First-principles data

With DFT-HSE06, we obtain for monoclinic Ga₃Al₄P₃Sb₄ in Cm a calculated widest gap in the density of states around E_F of 1.274 eV and a calculated electronic gap between occupied and empty levels of 1.274 eV. Calculations on monoclinic Ga₂Al₂AsSb₃ in Pm with DFT-HSE06 yield a calculated widest gap in the density of states around E_F of 1.060 eV and a calculated electronic gap between occupied and empty levels of 1.060 eV. With GW (G₀W₀@r²SCAN), we obtain for a neutral In-on-Al antisite (site 1 of 4) in InAl2Sb3 in Pm (48-atom cell) a calculated widest gap in the density of states around E_F of 1.449 eV and a calculated electronic gap between occupied and empty levels of 1.449 eV. With DFT-HSE06, we obtain for NaInTiF6 in P312 a calculated widest gap in the density of states around E_F of 3.541 eV and a calculated electronic gap between occupied and empty levels of 3.541 eV. Calculations on neutral v_Zn (site 2 of 3) in orthorhombic MgZn₆O₇ in Imm2 (28-atom simulation cell) with DFT-HSE06 yield a calculated widest gap in the density of states around E_F of 1.537 eV, a calculated electronic gap between occupied and empty levels of 0.299 eV, a net spin magnetic moment per cell of 2 μ_B and a largest atomic spin magnetic moment of 0.428 μ_B. With RS-DDH, we obtain for tetragonal HfGeO₄ (hafnium germanate) in I4₁/a a calculated widest gap in the density of states around E_F of 6.781 eV and a calculated electronic gap between occupied and empty levels of 6.781 eV. With DFT-r2SCAN, we obtain for a freestanding sheet of SiBiTe₃ a calculated widest gap in the density of states around E_F of 1.685 eV and a calculated electronic gap between occupied and empty levels of 1.685 eV. Calculations on Hg_Ga (site 1 of 4) in monoclinic InGa₄AlP₆ in C2 (1 of 12 replaced) with DFT-PBEsol yield a calculated widest gap in the density of states around E_F of 1.141 eV and a calculated electronic gap between occupied and empty levels of 0.000 eV.